compound	symmetry	case	method	unit-cell edge length a [Å]	length of lattice vector b [Å]	c lattice constant [Å]	ρ [g cm⁻³]	⟨dNN⟩ [Å]	smallest first-neighbour distance of palladium [Å]
Ni2 Pd1 Pt1 Si4	Pm, monoclinic	uniaxially strained by -0.75% along [010]	PBE	5.432	3.437	5.902	8.006	2.361	2.358